First-principles data

Co6OF11 in P1
functional: r²SCAN+U
hole mass (at 16° from the normal to the ac plane): 20 m_e
hole mass (at 16° from a): 28 m_e

LiMg3Zn in Cmcm
functional: DFT-r2SCAN
nearest neighbours (Li–Mg): 2.84 Å
nearest neighbours (Mg–Zn): 2.84 Å